MACE-MPA-0 (machine-learned potential) predicts that Ga3AlAs3Sb in Cm (+3.6% shear strain between [010] and [100]) has a total energy per atom referenced to zero strain of 2.151 meV atom⁻¹ and a shear component of the stress tensor of 0.773 GPa.
GFN1-xTB (tight binding) predicts that PbSi₇C₈ in P3m1 has a reciprocal of the direction-averaged inverse hole effective mass of 1.556 m0.
rev-vdW-DF2 predicts that GaSbI in P-3m1 has a calculated energy band gap of 0.00 eV.
GW (G₀W₀@PBE) predicts that TlInClBr in P4mm (remark: doubtful: the step to a band edge, which was taken from another method's bands, may not hold here) has a calculated lowest direct band-gap energy E_dir of 2.840 eV.